Computed values

According to DFT-PBEsol, a (110)-oriented V5W4Cr surface (space group P4/mmm) (6.4 Å thick) has a surface energy of 3.27 J/m². According to r2SCAN+D3(BJ)-ATM+SOC, a (110)-oriented Ba2CdAsBi surface (space group Cmc21) (18.3 Å thick) (remark: doubtful: it includes the strain energy of another functional's geometry) has a surface energy of 0.73 J/m².